Calculated properties

monoclinic Sc$_3$NdO$_8$ in Cm
functional: PBEsol
mean nearest-neighbour (NN) distance of scandium for a coordination number of 7: 2.194 Å
mean nearest-neighbour (NN) distance of neodymium for a coordination number of 7: 2.334 Å